Calculated properties

Sn2Ge2SSe3 in Pm was studied in r²SCAN+rVV10, where its ΔHf equals -0.36 eV/atom.
N3 Sc2 Y1 in C2/m was studied in DFT-PBE, where its ΔHf equals -1.81 eV/atom.